NbO2 (I41/amd) was studied in LDA (remark: doubtful: it includes the strain energy of another functional's geometry), where its energy relative to the I41/a phase equals 24.27 meV per atom.